Simulation summary

Compound & Symmetry & Case & Method & Result \\
\hline
InGa5Al2N8 & Cm & P substituting for N (site 1 of 8), 1 in 16 & HISS+SOC & calculated largest energy gap near the Fermi level 3.113 eV; calculated gap between the highest occupied and lowest unoccupied levels 3.113 eV \\
CaF2-type CoSi$_2$ & - & Re$_{\mathrm{Si}}$, 1 in 16 & DFT-LDA & electronic density of states near the Fermi level (within about 0.4 eV) 0.318 states/eV per atom \\